Task: estimate the PET-MAD-S 1.6 (machine-learned potential) result for Ca3MgF8 in Pm-3m.
Answer: V/N 13 Å^3/atom